Computed values

| crystal | symmetry | case | theory | computed band gap [eV] |
|---|---|---|---|---|
| AuNb2C | R3m, rhombohedral | (11-20) surface, 7.8 Å film | HSE | 0.00 |
| GaFeHf4 | P4/mcc, tetragonal | (101) surface, 8.3 Å film | HSE | 0.00 |
| In4RhSc5 | P4/mmm, tetragonal | (110) surface, 8.9 Å film | GGA-PBEsol | 0.00 |
| hedyphane (Pb3Ca2As3O12Cl) | - | - | GW (G0W0@r2SCAN) | 5.22 |
| CoRu5Nb4 | C2/m, monoclinic | (100) surface, 13.3 Å film | r²SCAN | 0.00 |
| Al3BNP3 | Cm, monoclinic | (010) surface, 3.5 Å film | r2SCAN+D4 | 2.52 |
| Al2Mg2Se3Te2 | P-3m1, trigonal | two-dimensional crystal, 2 layers | HSE06+D3 | 2.67 |
| SnPo | F-43m, cubic | (110) surface, 5.1 Å film | HSE | 1.41 |
| Ta10Ge7 | P-31m, trigonal | (10-11) surface, 8.4 Å film | HSE | 0.00 |
| La2Mg2Sb2O | I4/mmm, tetragonal | - | HSE | 0.00 |
| Sr4SeTe3 | Cmmm | - | HLE17 | 2.63 |
| Sn2SeSTe2 | Pm | - | rVV10 | 0.00 |